Calculated properties

compound & space group & case & functional & remark & result \\
\hline
ordered Al$_{0.5}$Ga$_{0.5}$Te & P4/mmm, #123 & superlattice with a 3 + 3 repeat & DFT (LDA) & - & density of states within about 0.4 eV of the Fermi level 0.423 states/eV per atom \\
ordered CaSn$_{2}$Se$_{1.5}$S$_{1.5}$ & P2/c, #13 & superlattice with a 2 + 2 repeat & hybrid DFT (HSE06) & - & hole mass (harmonic mean over directions) 0.201 m_e \\
Co$_{2}$CuO$_{4}$Pt & P2/c, #13 & superlattice with a 2 + 2 repeat & vdW-DF3-opt2 & - & density of states within about 0.4 eV of the Fermi level 0.473 states/eV per atom \\
VMoB3 & C2/m & 2 + 2 superlattice & DFT (r2SCAN) & - & mean distance from V to its 7 nearest neighbours 2.290 Å; mean distance from Mo to its 7 nearest neighbours 2.320 Å \\
PtMn4 & I4/m & - & MS-B86bl & not the ground state; doubtful & volume 11.3 Å³ per atom \\
F$_{2}$RbTl & Amm2, #38 & superlattice with a 1 + 1 repeat & r2SCAN+rVV10 & doubtful & hole mass (harmonic mean over directions) 0.738 m_e \\
CrFeGeSi & P4/nmm, #129 & superlattice with a 1 + 1 repeat & MACE-MPA-0 (machine-learned potential) & - & bulk modulus 138 GPa \\
K2ZnCdF6 & P4/mmm & 1 + 1 superlattice & DFT-PBEsol & - & mean electron mass 0.45 electron masses \\